When a neutral Nb-on-Ta antisite (Nb_{Ta}) (site 1 of 3) in monoclinic Nb₅Ta₆ in C2/m (33-site supercell) is calculated with DFT (PBEsol), the D(E) averaged from about 0.4 eV below to about 0.4 eV above EF is 1.346 states/eV per atom. We ran BLYP on scheelite-type WBaO₄ and found that its theoretical largest energy gap near the Fermi level is 4.753 eV and its theoretical HOMO-LUMO gap is 4.753 eV. When tetragonal NiNb in P4/mmm is calculated with PET-OMat-S (machine-learned potential), the GH is 52.33 GPa, the Hill Young's modulus EH is 143.0 GPa, the elastic stiffness constant C11 is 310.9 GPa, the elastic stiffness constant C12 is 103.9 GPa, the elastic stiffness constant C13 is 124.3 GPa and the elastic stiffness constant C33 is 277.4 GPa. In experiments on NiNb (amorphous), the Young's modulus is 129 GPa. When LuBi3O6 in R-3 is calculated with HSE12, the theoretical largest energy gap near the Fermi level is 3.953 eV and the theoretical HOMO-LUMO gap is 3.953 eV. When trigonal NiBaO₂ in P3₁21 is calculated with HSE06 hybrid DFT, the elastic stiffness constant C44 is 41.72 GPa, the highest spin magnetic moment among all atomic sites is 1.660 μ_B, the Poisson's ratio from the Hill-averaged bulk and shear moduli is 0.330, the aggregate compressional wave velocity VP is 4.917 km s⁻¹, the vt (polycrystal) is 2.477 km s⁻¹ and the θD^el is 324.3 K. When LaN2 in C2/c is calculated with optPBE-vdW, the theoretical Eg is 0.0 eV. When a neutral Mn-on-S antisite (Mn_{S}) in trigonal MnZr₆S₂ in P31m (27-site supercell) is calculated with r2SCAN meta-GGA, the D(E) averaged from about 0.4 eV below to about 0.4 eV above EF is 0.776 states/eV per atom, the spin polarization near EF is -5.55 % and the highest spin magnetic moment among all atomic sites is 3.435 μ_B. When the (001) surface of Nb2O2F3 in C2/c (5.4 Å film) is calculated with r2SCAN meta-GGA, the workfunction is 4.7 eV. We ran HSE06 hybrid DFT on rhombohedral Sc₃O(10-10) surface in R-3c (d_slab = 8.1 Å) and found that its workfunction is 3.1 eV. When O substituting for F (6-fold site) in Rb2PdF5 in P4/mmm (1 in 20) is calculated with DFT (PBEsol), the D(E) averaged from about 0.4 eV below to about 0.4 eV above EF is 0.153 states/eV per atom. When Sb at the Au position (Sb_{Au}) in cubic AuTi₃H₃ in Pm-3n (1 of 4 replaced) is calculated with DFT (PBEsol), the substitution energy E_sub is 0.0 eV. When a 2D sheet of orthorhombic ScTeI in Pmmn (1 monolayer) is calculated with HSE06+D3, the ⟨dNN⟩ is 2.897 angstrom, the thickness excluding van der Waals radii is 6.389 angstrom, the unit-cell parameter a is 4.083 angstrom and the cell length b is 5.804 angstrom. When a (001) thin film of Co₄Fe₃ (t_film ≈ 10 Å, surface ∥ parent {100}_cubic) is calculated with HISS, the workfunction is 4.1 eV. When Sr at the Cs position (Sr_{Cs}) in tetragonal AuCsH₃ in I4/mmm (1 of 6 replaced) is calculated with r2SCAN meta-GGA, the substitution energy E_sub is 0.5 eV. When a neutral In-on-Mg antisite (In_{Mg}) in hexagonal InMg₃ in P6₃/mmc (24-site supercell, μ_In at the In-rich limit) is calculated with DFT-LDA (remark: doubtful: it includes the strain energy of another functional's geometry), the formation energy is -0.1 eV. We ran r2SCAN meta-GGA on Hf substituting for Zr in ZrNi2Al5 in C2/m (1 in 4) and found that its unit-cell parameter a is 5.643 angstrom, its cell length b is 5.642 angstrom, its unit-cell edge length c is 7.758 angstrom, its average bond length at the dopant site (12 nearest neighbors) is 2.886 angstrom and its change in average atomic volume is -0.343 %. We ran DFT (PBEsol) on the (001) surface of V4Pd5 in I4/mmm (5.5 Å film) and found that its workfunction is 4.6 eV. We ran mBEEF on trigonal RhBaO₆I(11-20) surface in P312 (d_slab = 10.5 Å) (remark: doubtful: it includes the strain energy of another functional's geometry) and found that its γ_surf is 0.9 J/m^2. We ran DFT (PBEsol) on a (110) thin film of InFeZr₂ (thickness ≈ 9 Å, indices referred to the ordered cell, Ga substituted for the outermost In) and found that its ⟨dNN⟩ is 2.656 angstrom, its thickness excluding van der Waals radii is 6.581 angstrom and its shortest interatomic distance between a substituted site and the remainder of the film is 3.004 angstrom. We ran HSE06 hybrid DFT on orthorhombic HfAs(110) surface in Cmcm (d_slab = 10.0 Å) (remark: doubtful: it includes the strain energy of another functional's geometry) and found that its γ_surf is 1.7 J/m^2. When Sb substituting for Mg in MgVO3 in Cmcm (1 in 6) is calculated with AM05+U, the total spin magnetic moment of the cell is 7 μ_B and the highest spin magnetic moment among all atomic sites is 1.885 μ_B. When a neutral Ca vacancy (4-fold site) in Ca2Pb in Pnma (24-atom cell) is calculated with HSE06 hybrid DFT, the theoretical HOMO-LUMO gap is 0.000 eV. We ran DFT (PBEsol) on the (100) surface of Ga4AlAs5 in Imm2 (4.0 Å film) and found that its γ_surf is 0.6 J/m^2. When orthorhombic AuV₅(100) surface in Cmmm (d_slab = 6.5 Å) is calculated with WC, the theoretical Eg is 0.0 eV.